Calculated properties

Task: estimate the HSE06 result for the (11-20) surface of BaSrSeTe (R3m) (9.3 Å film).
Answer: computed band gap 2.62 eV

Task: estimate the HSE06 result for the (100) ZnSe surface (#59) (thickness t = 4.0 Å).
Answer: computed band gap 3.50 eV
Experimentally, bulk ZnSe (F-43m) has a band gap of 2.8 eV (bulk).

Task: estimate the HSE06 result for a (100)-cut slab of AgCu4Al2 (ca. 8 Å thick, in the ordered crystal's own setting).
Answer: computed band gap 0.00 eV

Task: estimate the r²SCAN+SOC result for the (010) alpha-OsP4 surface (#14) (thickness t = 9.3 Å).
Answer: computed band gap 0.47 eV
In experiments on bulk OsP4 (r, CdP4 type, P21/c), the band gap is 0.4 eV (powder, 300 to 500 K, thermal gap, twice the resistivity activation energy, resistivity vs temperature).